Computed values

With r2SCAN, we obtain for MnCo₃Ga₂ in P3̄m1 a manganese 3d occupation number per atom of 5.7, a band center ε_3d − EF of occupied Mn states of -2.27 eV, a cobalt 3d occupation number per atom of 8.0, a band center ε_3d − EF of occupied Co states of -1.72 eV, a gallium 4s occupation number per atom of 1.2 and a band center ε_4s − EF of occupied Ga states of -7.52 eV.
With r2SCAN+rVV10, we obtain for SrZnBi₂ in I4/mmm a zinc 3d occupation number per atom of 10, a band center ε_3d − EF of occupied Zn states of -7.78 eV, a bismuth 6s occupation number per atom of 1.8, a band center ε_6s − EF of occupied Bi states of -10.97 eV, a bismuth 6p occupation number per atom of 4.1 and a band center ε_6p − EF of occupied Bi states of -2.44 eV.
Calculations on Cs₂PdBrCl₅ in I4mm with r2SCAN+rVV10 yield a chlorine 3p occupation number per atom of 5.4 and a Cl 3p-band center vs. VBM (occupied states) of -1.52 eV.
Calculations on SrRhPdSb₂ in P4/nmm with r2SCAN yield a rhodium 4d occupation number per atom of 8.6, a band center ε_4d − EF of occupied Rh states of -2.66 eV, a palladium 4d occupation number per atom of 9.4, a band center ε_4d − EF of occupied Pd states of -3.13 eV, an antimony 5s occupation number per atom of 1.6 and a band center ε_5s − EF of occupied Sb states of -9.92 eV.
Calculations on LaPtCuSn₂ in I4̄m2 with r2SCAN yield a lanthanum 5d occupation number per atom of 2.1, a band center ε_5d − EF of occupied La states of -2.15 eV, a lanthanum 4f occupation number per atom of 0.2, a band center ε_4f − EF of occupied La states of -1.70 eV, a platinum 5d occupation number per atom of 9.1 and a band center ε_5d − EF of occupied Pt states of -3.37 eV.
Calculations on Ba2H2Po in I4/mmm with r2SCAN+rVV10 yield a barium 5p occupation number per atom of 6.0, a Ba 5p-band center vs. VBM (occupied states) of -12.62 eV, a hydrogen 1s occupation number per atom of 1.6, a H 1s-band center vs. VBM (occupied states) of -1.96 eV, a polonium 6p occupation number per atom of 5.4 and a Po 6p-band center vs. VBM (occupied states) of -0.96 eV.
With r2SCAN, we obtain for CeHf₇O₁₆ in P1 a cerium 5d occupation number per atom of 1.4, a Ce 5d-band center vs. VBM (occupied states) of -3.41 eV, a cerium 4f occupation number per atom of 0.9, a Ce 4f-band center vs. VBM (occupied states) of -1.64 eV, a hafnium 5d occupation number per atom of 1.6 and a Hf 5d-band center vs. VBM (occupied states) of -3.34 eV.
Calculations on Y2RhPtAl4 in Amm2 with r2SCAN yield an yttrium 4d occupation number per atom of 2.0, a band center ε_4d − EF of occupied Y states of -2.37 eV, a rhodium 4d occupation number per atom of 8.5, a band center ε_4d − EF of occupied Rh states of -2.80 eV, a platinum 5d occupation number per atom of 9.0 and a band center ε_5d − EF of occupied Pt states of -4.17 eV.
Calculations on EuCd in Pm-3m with r2SCAN yield a europium 5d occupation number per atom of 2.0, a band center ε_5d − EF of occupied Eu states of -1.64 eV, a europium 4f occupation number per atom of 6.9, a band center ε_4f − EF of occupied Eu states of -0.43 eV, a cadmium 4d occupation number per atom of 9.9 and a band center ε_4d − EF of occupied Cd states of -8.92 eV.
With r2SCAN+rVV10, we obtain for LiTl2HgBr5 in Cmc21 a thallium 6s occupation number per atom of 2.0, a Tl 6s-band center vs. VBM (occupied states) of -3.57 eV, a thallium 6p occupation number per atom of 0.8, a mercury 5d occupation number per atom of 10, a Hg 5d-band center vs. VBM (occupied states) of -6.17 eV and a bromine 4p occupation number per atom of 5.5.
Calculations on Hf₃Pd₄Bi₄ in I4̄2m with r2SCAN yield a hafnium 5d occupation number per atom of 2.9, a Hf 5d-band center vs. VBM (occupied states) of -2.47 eV, a palladium 4d occupation number per atom of 9.2, a Pd 4d-band center vs. VBM (occupied states) of -3.86 eV, a bismuth 6s occupation number per atom of 1.7 and a Bi 6s-band center vs. VBM (occupied states) of -11.32 eV.
With r2SCAN+rVV10, we obtain for CsTiSeS₂ in P1̄ a cesium 5p occupation number per atom of 6.0, a Cs 5p-band center vs. VBM (occupied states) of -7.84 eV, a titanium 3d occupation number per atom of 2.6, a selenium 4p occupation number per atom of 4.5, a Se 4p-band center vs. VBM (occupied states) of -1.97 eV and a sulfur 3p occupation number per atom of 4.7.
With r2SCAN+rVV10, we obtain for C₁₂H₁₂CdI₂N₂ in C2/c a nitrogen 2p occupation number per atom of 4.1, a N 2p-band center vs. VBM (occupied states) of -6.76 eV, a hydrogen 1s occupation number per atom of 0.6, a H 1s-band center vs. VBM (occupied states) of -6.81 eV, a cadmium 4d occupation number per atom of 10 and a Cd 4d-band center vs. VBM (occupied states) of -8.16 eV.
With r2SCAN, we obtain for Rb3Ag2PdF9 in P-3m1 a fluorine 2p occupation number per atom of 5.7 and a band center ε_2p − EF of occupied F states of -4.24 eV.
With r2SCAN, we obtain for baddeleyite-type scandium oxyfluoride a scandium 3d occupation number per atom of 1.1, a Sc 3d-band center vs. VBM (occupied states) of -2.67 eV, an oxygen 2p occupation number per atom of 5.0, an O 2p-band center vs. VBM (occupied states) of -1.64 eV, a fluorine 2p occupation number per atom of 5.6 and a F 2p-band center vs. VBM (occupied states) of -3.74 eV.
Calculations on CsKPtF₆ in P3̄1c with r2SCAN yield a fluorine 2p occupation number per atom of 5.6 and a F 2p-band center vs. VBM (occupied states) of -3.16 eV.